Computed values

| formula | space group | method | result |
|---|---|---|---|
| Hf3 Ni2 Si4 | C2/m | r²SCAN | Ni-site Vzz 2.15 ×10²¹ V/m²; Ni-site field-gradient asymmetry parameter 0.77; Ni NQCC (absolute value) 8.44 MHz; highest zero-field quadrupole resonance frequency of the Ni nuclei 4.62 MHz |
| Na2UTe2O10 | C2/m | r2SCAN shifted to the HSE06 gap | refractive index at 23° from [001] at a wavelength of 589 nm 1.85; n (E ∥ b, λ = 589 nm) 1.89; refractive index at 589 nm for light polarized at 21° to a 1.92 |
| Cu1 Ni1 | P63/mmc | r²SCAN | product of resistivity and electron mean free path along the least favourable axis 10.9 ×10⁻¹⁶ Ω m² |
| Mn1 O24 P6 Ti3 V2 | R3 | r2SCAN+U | Js 0.026 T |
| In3 Nb12 Ru1 | Pmmm | r²SCAN | width of the photon-energy range with hyperbolic dispersion 0.00 eV; mean interband ε″ (800–2500 nm) 64 |
| Ag1 In2 Y2 | C2/m | r²SCAN | width of the photon-energy range with hyperbolic dispersion 0.00 eV; mean interband ε″ (800–2500 nm) 35 |
| Ag2 In1 O4 Y1 | P-3m1 | r²SCAN | in-plane electron effective mass m*ab 0.37 mₑ; effective mass of electrons along the crystallographic c axis 0.54 mₑ |
| Ga3 In3 Mg1 | R-3 | r²SCAN | indium 5s occupation number per atom 1.2; centre of gravity of the occupied In 5s states with respect to the Fermi energy -4.82 eV; indium 5p occupation number per atom 1.9; centre of gravity of the occupied In 5p states with respect to the Fermi energy -3.81 eV; gallium 4s occupation number per atom 1.4; centre of gravity of the occupied Ga 4s states with respect to the Fermi energy -5.19 eV |